DFT results

crystal; space group; case; method; remark; result; expt.
Cu2CdSnTe4; I-42m, No. 121; -; MACE-MPA-0 (machine-learned potential); -; mean atomic volume 31.2 Å³/atom; -
BaSrSn2N4; I-4, No. 82; -; vdW-DF-cx; -; computed band gap 1.17 eV; -
Sc4GeO8; C2/m, No. 12; -; DFT-LDA; doubtful; hole eff. mass (directional harmonic avg.) 6.830 m_0; -
Cs2Te5; C2/m, No. 12; -; r2SCAN meta-GGA; -; hole eff. mass (directional harmonic avg.) 0.433 m_0; -
Sc3SbSe2; Immm, No. 71; at p = 0.5 GPa; HSE12s; -; D(E) averaged from about 0.2 eV below to about 0.2 eV above EF 0.425 states/eV per atom; -
hcp Rh; -; -; PET-OMAD-S (machine-learned potential); -; B0 300 GPa; Rh (fcc, Fm-3m): bulk modulus = 271 GPa
Sc6P3TeSe2; C2/m; -; TM; -; mean atomic volume 20.0 Å³/atom; -
HfZrGeN; P-6m2; on the lattice of HfZrSnN; LAK; -; D(E) averaged from about 0.2 eV below to about 0.2 eV above EF 0.393 states/eV per atom; -